Simulation summary

When the reaction Ru(chd)(CO)3 → C9H7O3Ru* + H* (by C-H scission; Ru(chd)(CO)3 = tricarbonyl(1,3-cyclohexadiene)ruthenium) on disordered RuO₂/Ru(0001) with 3.8 OH nm⁻², a stand-in for ruthenium's native oxide (A = 1.57 nm², P = 10 Pa) is calculated with transition-state theory on rev-vdW-DF2//r2SCAN+rVV10 (remark: this method missed its lab check on sticking probabilities; a by-product's leaving isn't counted; a lower, reacted state exists; its electronic state is in doubt; one patch of a glass that a learned potential made; the product can fall back, so it assumes a further step that takes 1 s; with estimated vibrations), the log10 of the net rate per site in s⁻¹ at 150 °C, ignoring competing reactions is -5.8, the log10 of the net rate per site in s⁻¹ at 250 °C, ignoring competing reactions is -5.5, the log10 of the net rate per site in s⁻¹ at 350 °C, ignoring competing reactions is -7.0 and the log10 of the net rate per site in s⁻¹ at 450 °C, ignoring competing reactions is -8.2.